[PET-OMat-S (machine-learned potential)] CrPt7 (Fm-3m): bulk modulus B = 195 GPa
[rigid-ion Morse (force field)] Ba2ZrSnO6 (P4/mmm, no. 123): bulk modulus B = 167 GPa